Simulation summary

Within r²SCAN, W4BC (space group P2/c) (ε_biax = -1.5% in the (100) plane) is found to have a first-shell W bond distance (max.) of 2.150 Å and an ε_⊥ (normal to the (100) plane) of 1.416 %.
Within GAM, TlAg2LiSe2 (space group P-3m1) (remark: doubtful: the gap is so narrow that the bands may be inverted) is found to have an electron band mass of 0.05 m_e.
Pd3Pt4Cr (space group I4/mmm) was studied in PBEsol, where its mean atomic volume equals 14.5 Å³/atom.
PbGaPt2Mg4 (space group P-6m2) was studied in r²SCAN, where its ρ equals 8.275 g cm⁻³, its average nearest-neighbor distance ⟨d_NN⟩ equals 2.691 Å, its cell parameter a equals 4.563 Å, its lattice parameter c equals 8.506 Å and its mean distance between the lead site and the 3 closest atoms equals 2.634 Å.